DFT results

Calculations on CuSb6O16S2 (#2) with r2SCAN+rVV10 yield an electrons per atom (filled shells, O 2p) of 5.0, a band centre from the valence band top (filled shells, O 2p) of -3.51 eV, an electrons per atom (filled shells, S 3p) of 1.2 and a band centre from the valence band top (filled shells, S 3p) of -6.59 eV.
Calculations on Ir5RuLa8 (#82) with DFT (r2SCAN) yield an electrons per atom (filled shells, La 5d) of 2.1, a band centre from the Fermi level (filled shells, La 5d) of -2.38 eV, an electrons per atom (filled shells, La 4f) of 0.2, a band centre from the Fermi level (filled shells, La 4f) of -1.86 eV, an electrons per atom (filled shells, Ru 4d) of 7.5 and a band centre from the Fermi level (filled shells, Ru 4d) of -1.44 eV.
Calculations on Fe2La3C6 (#11) with DFT (r2SCAN) yield an electrons per atom (filled shells, C 2p) of 3.1 and a band centre from the Fermi level (filled shells, C 2p) of -4.87 eV.
With DFT (r2SCAN), we obtain for Co3La4Ge8 (#25) an electrons per atom (filled shells, La 5d) of 2.2, a band centre from the Fermi level (filled shells, La 5d) of -2.57 eV, an electrons per atom (filled shells, La 4f) of 0.2, a band centre from the Fermi level (filled shells, La 4f) of -1.62 eV, an electrons per atom (filled shells, Co 3d) of 7.9 and a band centre from the Fermi level (filled shells, Co 3d) of -1.64 eV.
With DFT (r2SCAN), we obtain for ZnNiCoGe (#216) an electrons per atom (filled shells, Co 3d) of 8.0, a band centre from the Fermi level (filled shells, Co 3d) of -2.27 eV, an electrons per atom (filled shells, Ni 3d) of 9.0, a band centre from the Fermi level (filled shells, Ni 3d) of -2.38 eV, an electrons per atom (filled shells, Zn 3d) of 10 and a band centre from the Fermi level (filled shells, Zn 3d) of -7.91 eV.
With DFT (r2SCAN), we obtain for Pt2IrCoLa8 (#10) an electrons per atom (filled shells, Ir 5d) of 7.9, a band centre from the Fermi level (filled shells, Ir 5d) of -2.93 eV, an electrons per atom (filled shells, Pt 5d) of 8.8 and a band centre from the Fermi level (filled shells, Pt 5d) of -3.92 eV.
Calculations on In6GdLa (#123) with DFT (r2SCAN) yield an electrons per atom (filled shells, La 5d) of 2.5, a band centre from the Fermi level (filled shells, La 5d) of -2.12 eV, an electrons per atom (filled shells, La 4f) of 0.1, a band centre from the Fermi level (filled shells, La 4f) of -1.13 eV, an electrons per atom (filled shells, Gd 5d) of 2.4 and a band centre from the Fermi level (filled shells, Gd 5d) of -2.11 eV.
Calculations on CsHTe (#38) with r2SCAN+rVV10 yield an electrons per atom (filled shells, Te 5p) of 4.8 and a band centre from the valence band top (filled shells, Te 5p) of -1.43 eV.
Calculations on CaAgBi2 (P4/nmm) with r2SCAN+rVV10 yield an electrons per atom (filled shells, Ag 4d) of 9.9, a band centre from the Fermi level (filled shells, Ag 4d) of -4.88 eV, an electrons per atom (filled shells, Bi 6s) of 1.9, a band centre from the Fermi level (filled shells, Bi 6s) of -10.87 eV, an electrons per atom (filled shells, Bi 6p) of 3.8 and a band centre from the Fermi level (filled shells, Bi 6p) of -2.40 eV.
Calculations on ReSc3Y3Te2 (#189) with DFT (r2SCAN) yield an electrons per atom (filled shells, Te 5s) of 1.6, a band centre from the Fermi level (filled shells, Te 5s) of -12.93 eV, an electrons per atom (filled shells, Te 5p) of 4.5 and a band centre from the Fermi level (filled shells, Te 5p) of -4.74 eV.
With DFT (r2SCAN), we obtain for Ga2Au8Cu (#12) an electrons per atom (filled shells, Cu 3d) of 9.7, a band centre from the Fermi level (filled shells, Cu 3d) of -2.94 eV, an electrons per atom (filled shells, Au 5d) of 9.7, a band centre from the Fermi level (filled shells, Au 5d) of -4.39 eV, an electrons per atom (filled shells, Ga 4s) of 1.4 and a band centre from the Fermi level (filled shells, Ga 4s) of -6.61 eV.
With DFT (r2SCAN), we obtain for Sc3Zr3TiN8 (R-3m) an electrons per atom (filled shells, Sc 3d) of 1.4, a band centre from the Fermi level (filled shells, Sc 3d) of -3.56 eV, an electrons per atom (filled shells, Zr 4d) of 2.1, a band centre from the Fermi level (filled shells, Zr 4d) of -4.10 eV, an electrons per atom (filled shells, Ti 3d) of 2.2 and a band centre from the Fermi level (filled shells, Ti 3d) of -3.79 eV.
With DFT (r2SCAN), we obtain for Rh3CoAs4 (#6) an electrons per atom (filled shells, Co 3d) of 7.9, a band centre from the Fermi level (filled shells, Co 3d) of -2.28 eV, an electrons per atom (filled shells, Rh 4d) of 8.2, a band centre from the Fermi level (filled shells, Rh 4d) of -3.35 eV, an electrons per atom (filled shells, As 4s) of 1.6 and a band centre from the Fermi level (filled shells, As 4s) of -12.22 eV.
With DFT (r2SCAN), we obtain for GaAg2BaS4 (#23) an electrons per atom (filled shells, Ga 4p) of 1.7, an electrons per atom (filled shells, S 3p) of 4.9 and a band centre from the Fermi level (filled shells, S 3p) of -2.50 eV.
Calculations on NaLi2CeBi2 (P-3m1) with r2SCAN+rVV10 yield an electrons per atom (filled shells, Ce 5d) of 1.9, an electrons per atom (filled shells, Ce 4f) of 1.2, a band centre from the valence band top (filled shells, Ce 4f) of -0.26 eV, an electrons per atom (filled shells, Bi 6s) of 1.7, a band centre from the valence band top (filled shells, Bi 6s) of -10.36 eV and an electrons per atom (filled shells, Bi 6p) of 4.3.
With r2SCAN+rVV10, we obtain for Li2TlAsBr6 (R-3) an electrons per atom (filled shells, Tl 6s) of 2.0, a band centre from the valence band top (filled shells, Tl 6s) of -3.93 eV, an electrons per atom (filled shells, Tl 6p) of 0.8, an electrons per atom (filled shells, As 4s) of 2.0, a band centre from the valence band top (filled shells, As 4s) of -9.76 eV and an electrons per atom (filled shells, As 4p) of 2.4.
With DFT (r2SCAN), we obtain for KOCN (#160) an electrons per atom (filled shells, N 2p) of 3.9 and a band centre from the valence band top (filled shells, N 2p) of -1.52 eV.
Calculations on NbB5O10 (P21/c) with DFT (r2SCAN) yield an electrons per atom (filled shells, Nb 4d) of 2.6, a band centre from the valence band top (filled shells, Nb 4d) of -4.43 eV, an electrons per atom (filled shells, B 2p) of 1.1, a band centre from the valence band top (filled shells, B 2p) of -4.55 eV, an electrons per atom (filled shells, O 2p) of 4.8 and a band centre from the valence band top (filled shells, O 2p) of -2.88 eV.
Calculations on H3OSbF6 (#199) with r2SCAN+rVV10 yield an electrons per atom (filled shells, H 1s) of 0.4, a band centre from the valence band top (filled shells, H 1s) of -6.59 eV, an electrons per atom (filled shells, F 2p) of 5.6 and a band centre from the valence band top (filled shells, F 2p) of -1.41 eV.
With DFT (r2SCAN), we obtain for Cr2As3 (#12) an electrons per atom (filled shells, Cr 3d) of 5.0, a band centre from the Fermi level (filled shells, Cr 3d) of -2.14 eV, an electrons per atom (filled shells, As 4s) of 1.7, a band centre from the Fermi level (filled shells, As 4s) of -10.88 eV, an electrons per atom (filled shells, As 4p) of 3.5 and a band centre from the Fermi level (filled shells, As 4p) of -3.06 eV.
Calculations on NiTiAs (#62) with DFT (r2SCAN) yield an electrons per atom (filled shells, As 4p) of 3.9 and a band centre from the Fermi level (filled shells, As 4p) of -5.14 eV.
Calculations on MoVLiO4Cl (#11) with r2SCAN+U yield an electrons per atom (filled shells, V 3d) of 3.4, a band centre from the valence band top (filled shells, V 3d) of -1.46 eV, an electrons per atom (filled shells, Mo 4d) of 3.4, a band centre from the valence band top (filled shells, Mo 4d) of -6.55 eV, an electrons per atom (filled shells, O 2p) of 4.9 and a band centre from the valence band top (filled shells, O 2p) of -5.09 eV.
With DFT (r2SCAN), we obtain for GaZnRuCo (#119) an electrons per atom (filled shells, Ga 4s) of 1.2, a band centre from the Fermi level (filled shells, Ga 4s) of -7.46 eV, an electrons per atom (filled shells, Ga 4p) of 2.6 and a band centre from the Fermi level (filled shells, Ga 4p) of -3.96 eV.
Calculations on GaIn2Au6 (#164) with DFT (r2SCAN) yield an electrons per atom (filled shells, Ga 4s) of 1.4, a band centre from the Fermi level (filled shells, Ga 4s) of -6.70 eV, an electrons per atom (filled shells, Ga 4p) of 2.1 and a band centre from the Fermi level (filled shells, Ga 4p) of -4.28 eV.